Calculated properties

With r2SCAN, we obtain for a Ga atom (bonded to 4 O; 3.61 Å from the defect) at an O vacancy (charge +2; the missing O was bonded to 2 Ga and 1 Zn; nearest metals Zn at 2.1 Å, Ga at 2.4 Å, Ga at 2.6 Å, Ga at 2.9 Å and Ga at 3.2 Å) in Ga-Zn-O in the amorphous phase (Ga:Zn at. ratio 5:1) (remark: not checked against measurements; a learned potential made the glass; without the cell's charged background, about 0.2 eV higher per unit of positive charge; with the core hole its sign may differ) an initial-state Ga 1s core-level shift (CLS) from the mean Ga binding energy in the defect-free film of -0.13 eV and a Ga 1s BE shift (initial state only, same atom, defective minus pristine) of -0.12 eV.
Calculations on a Ga atom (bonded to 4 O; 3.48 Å from the defect) at interstitial H (charge -1; as H on metal; nearest metals Zn at 1.7 Å, Ga at 1.7 Å, Ga at 2.8 Å, Ga at 3.0 Å and Ga at 3.4 Å) in Ga-Zn-O in the amorphous phase (Ga:Zn at. ratio 2:1) with r2SCAN (remark: not checked against measurements; a learned potential made the glass; usually not the lowest form at this charge; without the cell's charged background, about 0.2 eV higher per unit of positive charge; with the core hole its sign may differ) yield an initial-state Ga 1s core-level shift (CLS) from the mean Ga binding energy in the defect-free film of -0.30 eV and a Ga 1s BE shift (initial state only, same atom, defective minus pristine) of -0.23 eV.
With r2SCAN, we obtain for a Ga atom (bonded to 4 O; 3.05 Å from the defect) at an O vacancy holding one H (charge -1; as H on metal; the missing O was bonded to 3 Ga; nearest metals Ga at 1.7 Å, Ga at 1.7 Å, Ga at 2.0 Å, Ga at 3.3 Å and Ga at 3.3 Å) in amorphous Ga2O3 (remark: not checked against measurements; a learned potential made the glass; metals trap two of the electrons; without the cell's charged background, about 0.2 eV higher per unit of positive charge; with the core hole its sign may differ) an initial-state Ga 1s core-level shift (CLS) from the mean Ga binding energy in the defect-free film of 0.33 eV and a Ga 1s BE shift (initial state only, same atom, defective minus pristine) of -0.06 eV.
With r2SCAN, we obtain for a Ga atom (bonded to 4 O; 3.64 Å from the defect) at an O vacancy (charge 0; the missing O was bonded to 1 In and 2 Ga; nearest metals Ga at 1.2 Å, In at 2.2 Å, Ga at 2.6 Å, Ga at 2.8 Å and Ga at 3.5 Å) in amorphous In-Ga oxide (In:Ga = 1:2) (remark: not checked against measurements; a learned potential made the glass; with the core hole its sign may differ) an initial-state Ga 1s core-level shift (CLS) from the mean Ga binding energy in the defect-free film of 0.17 eV and a Ga 1s BE shift (initial state only, same atom, defective minus pristine) of 0.00 eV.